First-principles data

| compound | case | theory | contribution of the assigned motion to the band [%] |
|---|---|---|---|
| α-cristobalite SiO2(101) with 4.9 single silanols per nm² | band of the bend of OH bonded to Si (mixed with the Si-O stretch of OH bonded to Si; motion of the slab's own bonds; 4 modes per cell) at the reacting site before the step O-H* + SiMe2(NMe2)2 → O-SiMe2(NMe2)* + HNMe2, 1.6 nm² cell | r2SCAN+rVV10 | 59 |